DFT results

| formula | system | method | remark | result |
|---|---|---|---|---|
| reaction [Al(H$_2$O)$_6$]³⁺ + C$_7$H$_4$O$_3$²⁻ ⇌ [Al(C$_7$H$_4$O$_3$)(H$_2$O)$_4$]⁺ + 2 H$_2$O in aqueous solution | ligand, in any protonation state: salicylate | ωB97M-V/SMD//B3LYP-D4 with 12 explicit outer waters plus a DLPNO-CCSD(T) correction found without them | the same calculation in ωB97M-V/SMD missed its lab check; the method's mean absolute error on like measurements is 2.3 log units | log K for binding at 25 °C 16.7 |
| [In(H$_2$O)$_6$]³⁺(aq) + C$_2$F$_3$O$_2$⁻(aq) ⇌ [In(C$_2$F$_3$O$_2$)(H$_2$O)$_5$]²⁺(aq) + H$_2$O | ligand, in any protonation state: trifluoroacetate | ωB97M-V/SMD//B3LYP-D4 with 12 explicit outer waters plus a DLPNO-CCSD(T) correction found without them | the same calculation in ωB97M-V/SMD missed its lab check; the method's mean absolute error on like measurements is 2.3 log units | log K for binding at 25 °C 2.6 |
| reaction of [In(NH$_3$)$_4$(H$_2$O)$_2$]³⁺ with NH$_3$ in water to yield [In(NH$_3$)$_5$(H$_2$O)]³⁺ and H$_2$O | - | DLPNO-CCSD(T)/CBS//B3LYP-D4 plus ωB97M-V/SMD solvation with no outer waters | the same calculation in ωB97M-V/SMD missed its lab check; the method's mean absolute error on like measurements is 9.5 log units | log K for binding at 25 °C 4.1 |
| aqueous-phase ligand substitution step [Ru(NH$_3$)$_3$(H$_2$O)$_3$]²⁺ + NH$_3$ ⇄ [Ru(NH$_3$)$_4$(H$_2$O)$_2$]²⁺ + H$_2$O | - | PBE0-D3(BJ)/SMD//B3LYP-D4 with 12 explicit outer waters | the same calculation in ωB97M-V/SMD missed its lab check; the method's mean absolute error on like measurements is 2.2 log units | log K for binding at 25 °C 5.0 |
| aqueous complex formation ([Pt(H$_2$O)$_4$]^2+ + C$_2$H$_2$N$_3$^- = [Pt(C$_2$H$_3$N$_3$)(OH)(H$_2$O)$_2$]^+ + H$_2$O) | ligand, in any protonation state: 1,2,4-triazole | r²SCAN-D4/SMD//B3LYP-D4 with no outer waters | the same calculation in ωB97M-V/SMD missed its lab check; the method's mean absolute error on like measurements is 8.8 log units | log K for binding at 25 °C 30.4 |
| the aqueous equilibrium [Sr(H2O)9]²⁺ + C6H4O2²⁻ ⇌ [Sr(C6H4O2)(H2O)6] + 3 H2O | ligand, in any protonation state: catecholate | ωB97M-V/C-PCM//B3LYP-D4 with no outer waters | the same calculation in ωB97M-V/SMD missed its lab check | log K for binding at 25 °C 20.6 |
| [SnCl(H$_2$O)$_3$]⁺(aq) + Cl⁻(aq) ⇌ [SnCl$_2$(H$_2$O)$_2$](aq) + H$_2$O | - | ωB97M-V/SMD//B3LYP-D4 with 12 explicit outer waters plus a DLPNO-CCSD(T) correction found without them | the same calculation in ωB97M-V/SMD missed its lab check; the method's mean absolute error on like measurements is 2.3 log units | log K for binding at 25 °C -0.1 |
| formation of [Mn(C$_6$H$_5$O$_7$)(H$_2$O)$_4$]⁻ from [Mn(H$_2$O)$_6$]²⁺ and C$_6$H$_5$O$_7$³⁻ with release of 2 H$_2$O in aqueous solution | ligand, in any protonation state: citrate | r²SCAN-D4/SMD//B3LYP-D4 with no outer waters | the same calculation in ωB97M-V/SMD missed its lab check; the method's mean absolute error on like measurements is 8.8 log units | log K for binding at 25 °C 15.8 |
| binding of C$_3$H$_3$N$_2$⁻ to [Cu(C$_3$H$_4$N$_2$)(OH)] in water to give [Cu(C$_3$H$_3$N$_2$)$_2$]⁻ and H$_2$O | ligand, in any protonation state: imidazole | r²SCAN-D4/SMD//B3LYP-D4 with 12 explicit outer waters | the same calculation in ωB97M-V/SMD missed its lab check; the method's mean absolute error on like measurements is 1.9 log units | log K for binding at 25 °C 3.5 |
| complexation equilibrium [Pb(HO$_2$)(H$_2$O)$_4$]⁺ + HO$_2$⁻ ⇄ [Pb(HO$_2$)(H$_2$O$_2$)(OH)] + 3 H$_2$O in water | ligand, in any protonation state: peroxide | PBE0-D3(BJ)/SMD//B3LYP-D4 with no outer waters | the same calculation in ωB97M-V/SMD missed its lab check; the method's mean absolute error on like measurements is 8.8 log units | log K for binding at 25 °C 12.8 |
| reaction of [Bi(H$_2$O)$_8$]³⁺ with C$_2$H$_3$N$_3$ in water to yield [Bi(C$_2$H$_3$N$_3$)(H$_2$O)$_7$]³⁺ and H$_2$O | ligand, in any protonation state: 1,2,4-triazole | PBE0-D3(BJ)/SMD//B3LYP-D4 with 12 explicit outer waters | the same calculation in ωB97M-V/SMD missed its lab check; the method's mean absolute error on like measurements is 2.2 log units | log K for binding at 25 °C 0.8 |
| displacement of 2 H$_2$O from [Zn(H$_2$O)$_6$]²⁺(aq) by NO$_2$⁻(aq) to form [Zn(NO$_2$)(H$_2$O)$_4$]⁺(aq) | ligand, in any protonation state: nitrite | ωB97M-V/SMD//B3LYP-D4 with no outer waters | this method missed its lab check; the method's mean absolute error on like measurements is 8.1 log units | log K for binding at 25 °C 4.9; ΔG° of reaction at 25 °C -27.7 kJ/mol |
| the aqueous equilibrium [Bi(NH3)4(H2O)4]³⁺ + NH3 ⇌ [Bi(NH3)5(H2O)3]³⁺ + H2O | - | r²SCAN-D4/SMD//B3LYP-D4 with 12 explicit outer waters | the same calculation in ωB97M-V/SMD missed its lab check; the method's mean absolute error on like measurements is 1.9 log units | log K for binding at 25 °C -0.4 |
| the aqueous equilibrium [Cu(H2O)4]⁺ + C2H8N2 ⇌ [Cu(C2H8N2)(H2O)]⁺ + 3 H2O | ligand, in any protonation state: ethylenediamine | PBE0-D3(BJ)/SMD//B3LYP-D4 with no outer waters | the same calculation in ωB97M-V/SMD missed its lab check; the method's mean absolute error on like measurements is 8.8 log units | log K for binding at 25 °C 13.0 |
| reaction of [Co(H$_2$O)$_6$]²⁺ with C$_4$H$_4$O$_6$²⁻ in water to give [Co(C$_4$H$_4$O$_6$)(H$_2$O)$_3$] and 3 H$_2$O | ligand, in any protonation state: L-tartrate | LC-ωPBE-D3(BJ)/SMD//B3LYP-D4 with no outer waters | the same calculation in ωB97M-V/SMD missed its lab check; the method's mean absolute error on like measurements is 8.8 log units | log K for binding at 25 °C 11.2 |
| Cl⁻ binding to [Rh(H2O)6]³⁺ in water to give [RhCl(H2O)5]²⁺ and H2O | - | PBE0-D3(BJ)/SMD//B3LYP-D4 with 12 explicit outer waters | the same calculation in ωB97M-V/SMD missed its lab check; the method's mean absolute error on like measurements is 2.2 log units | log K for binding at 25 °C 3.6 |
| displacement of 2 H$_2$O from [Sn(H$_2$O)$_5$]²⁺(aq) by C$_3$H$_3$N$_2$⁻(aq) to form [Sn(C$_3$H$_4$N$_2$)(OH)(H$_2$O)$_2$]⁺(aq) | ligand, in any protonation state: pyrazole | PBE0-D3(BJ)/SMD//B3LYP-D4 with 12 explicit outer waters | the same calculation in ωB97M-V/SMD missed its lab check; the method's mean absolute error on like measurements is 2.2 log units | log K for binding at 25 °C 11.8 |
| the aqueous equilibrium [Ni(H2O)6]²⁺ + H3SiO4⁻ ⇌ [Ni(H3SiO4)(H2O)5]⁺ + H2O | ligand, in any protonation state: silicate | PBE0-D3(BJ)/SMD//B3LYP-D4 with 12 explicit outer waters | the same calculation in ωB97M-V/SMD missed its lab check; the method's mean absolute error on like measurements is 2.2 log units | log K for binding at 25 °C 4.0 |
| reaction of [In(H$_2$O)$_6$]³⁺ with C$_2$H$_4$N$_4$ in water to yield [In(C$_2$H$_4$N$_4$)(H$_2$O)$_5$]³⁺ and H$_2$O | ligand, in any protonation state: 3-amino-1,2,4-triazole | LC-ωPBE-D3(BJ)/SMD//B3LYP-D4 with no outer waters | the same calculation in ωB97M-V/SMD missed its lab check; the method's mean absolute error on like measurements is 8.8 log units | log K for binding at 25 °C 5.7 |
| aqueous-phase ligand substitution step [Co(H$_2$O)$_6$]²⁺ + C$_2$H$_4$N$_4$ ⇄ [Co(C$_2$H$_4$N$_4$)(H$_2$O)$_5$]²⁺ + H$_2$O | ligand, in any protonation state: 3-amino-1,2,4-triazole | ωB97M-V/SMD//B3LYP-D4 with no outer waters | this method missed its lab check; the method's mean absolute error on like measurements is 8.1 log units | log K for binding at 25 °C 2.8; ΔG° of reaction at 25 °C -16.2 kJ/mol |
| [Bi(H$_2$O)$_8$]³⁺(aq) + NO$_3$⁻(aq) ⇌ [Bi(NO$_3$)(H$_2$O)$_7$]²⁺(aq) + H$_2$O | ligand, in any protonation state: nitrate | PBE0-D3(BJ)/SMD//B3LYP-D4 with no outer waters | the same calculation in ωB97M-V/SMD missed its lab check; the method's mean absolute error on like measurements is 8.8 log units | log K for binding at 25 °C 2.3 |
| [In(H$_2$O)$_6$]³⁺(aq) + HO$_2$⁻(aq) ⇌ [In(HO$_2$)(H$_2$O)$_5$]²⁺(aq) + H$_2$O | ligand, in any protonation state: peroxide | ωB97M-V/SMD//B3LYP-D4 with no outer waters | this method missed its lab check; the method's mean absolute error on like measurements is 8.1 log units | log K for binding at 25 °C 17.4; ΔG° of reaction at 25 °C -99.1 kJ/mol |
| the aqueous equilibrium [Pt(H2O)4]²⁺ + C3H3N2⁻ ⇌ [Pt(C3H4N2)(OH)(H2O)2]⁺ + H2O | ligand, in any protonation state: pyrazole | ωB97M-V/C-PCM//B3LYP-D4 with no outer waters | the same calculation in ωB97M-V/SMD missed its lab check | log K for binding at 25 °C 40.7 |
| aqueous complex formation ([Co(H$_2$O)$_6$]^2+ + CN^- = [Co(CN)(H$_2$O)$_5$]^+ + H$_2$O) | ligand, in any protonation state: cyanide | ωB97M-V/SMD//B3LYP-D4 with 12 explicit outer waters | this method missed its lab check; the method's mean absolute error on like measurements is 1.8 log units | log K for binding at 25 °C 8.2; ΔG° of reaction at 25 °C -47.0 kJ/mol |
| aqueous equilibrium [Ce(H2O)9]⁴⁺ + NH3 ⇌ [Ce(NH3)(H2O)8]⁴⁺ + H2O | - | ωB97M-V/C-PCM//B3LYP-D4 with no outer waters | the same calculation in ωB97M-V/SMD missed its lab check | log K for binding at 25 °C 7.0 |
| the aqueous equilibrium [Ni(H2O)6]²⁺ + CO3²⁻ ⇌ [Ni(CO3)(H2O)4] + 2 H2O | ligand, in any protonation state: carbonate | ωB97M-V/SMD//B3LYP-D4 with 12 explicit outer waters | this method missed its lab check; the method's mean absolute error on like measurements is 1.8 log units | log K for binding at 25 °C 8.6; ΔG° of reaction at 25 °C -49.2 kJ/mol |
| reaction of [Zn(H$_2$O)$_6$]²⁺ with C$_4$H$_5$NO$_4$²⁻ in water to give [Zn(C$_4$H$_5$NO$_4$)(H$_2$O)$_3$] and 3 H$_2$O | ligand, in any protonation state: L-aspartate | DLPNO-CCSD(T)/CBS//B3LYP-D4 plus ωB97M-V/SMD solvation with no outer waters | the same calculation in ωB97M-V/SMD missed its lab check; the method's mean absolute error on like measurements is 9.5 log units | log K for binding at 25 °C 20.7 |
| reaction of [Fe(H$_2$O)$_6$]³⁺ with C$_2$H$_3$N$_3$ in water to yield [Fe(C$_2$H$_3$N$_3$)(H$_2$O)$_5$]³⁺ and H$_2$O | ligand, in any protonation state: 1,2,3-triazole | LC-ωPBE-D3(BJ)/SMD//B3LYP-D4 with no outer waters | the same calculation in ωB97M-V/SMD missed its lab check; the method's mean absolute error on like measurements is 8.8 log units | log K for binding at 25 °C 2.5 |
| aqueous-phase displacement of H$_2$O from the [Zn(H$_2$O)$_6$]²⁺ ion by F⁻ to form [ZnF(H$_2$O)$_5$]⁺ | - | r²SCAN-D4/SMD//B3LYP-D4 with 12 explicit outer waters | the same calculation in ωB97M-V/SMD missed its lab check; the method's mean absolute error on like measurements is 1.9 log units | log K for binding at 25 °C 2.5 |
| aqueous complex formation ([Al(HO$_2$)(H$_2$O)$_5$]^2+ + HO$_2$^- = [Al(HO$_2$)$_2$(H$_2$O)$_4$]^+ + H$_2$O) | ligand, in any protonation state: peroxide | ωB97M-V/SMD//B3LYP-D4 with no outer waters | this method missed its lab check; the method's mean absolute error on like measurements is 8.1 log units | log K for binding at 25 °C 16.3; ΔG° of reaction at 25 °C -93.1 kJ/mol |
| the aqueous equilibrium [Ag(H2O)5]⁺ + C3H4N2 ⇌ [Ag(C3H4N2)(H2O)3]⁺ + 2 H2O | ligand, in any protonation state: pyrazole | LC-ωPBE-D3(BJ)/SMD//B3LYP-D4 with no outer waters | the same calculation in ωB97M-V/SMD missed its lab check; the method's mean absolute error on like measurements is 8.8 log units; a structure keeps a stray imaginary mode | log K for binding at 25 °C 4.7 |
| [Ru(H$_2$O)$_6$]³⁺(aq) + C$_3$H$_3$N$_2$⁻(aq) ⇌ [Ru(C$_3$H$_4$N$_2$)(OH)(H$_2$O)$_4$]²⁺(aq) + H$_2$O | ligand, in any protonation state: imidazole | r²SCAN-D4/SMD//B3LYP-D4 with no outer waters | the same calculation in ωB97M-V/SMD missed its lab check; the method's mean absolute error on like measurements is 8.8 log units | log K for binding at 25 °C 38.5 |